Calculated properties

formula  symmetry  method  remark  formation energy [eV/atom]
tetragonal Cu2MgSiTe4  No. 121  SCAN  -  -0.30
monoclinic Ni2Pt2Al  No. 12  optB88-vdW  doubtful: it includes the strain energy of another functional's geometry  -0.46
Rb4ZnP2  R-3m  HSE  -  -0.40
rhombohedral BaZnO2  No. 166  GGA-PBEsol  -  -1.95
tetragonal ZrRuAu2  No. 123  PET-OMat-S (machine-learned potential)  -  -0.40
monoclinic Ga2Sb2Te5Se  No. 8  HSE06+D3(BJ)  -  -0.24
tetragonal MgZrSb  No. 129  r²SCAN  -  -0.64
monoclinic BaSr2CaSe3S  No. 6  PET-OMat-S (machine-learned potential)  -  -2.02